DFT results

Compound  Space group  Theory  Mean atomic volume [Å3/atom]
ZnBeTe2  I-42d  r2SCAN meta-GGA  25.4